compound, symmetry, method, remark, enthalpy of mixing ΔH_mix from the Pm-3m end members TiPt3 and HfPt3 [meV atom⁻¹]
HfTi2Pt9, P-3m1, r2SCAN-L, doubtful: it includes the strain energy of another functional's geometry, 6.228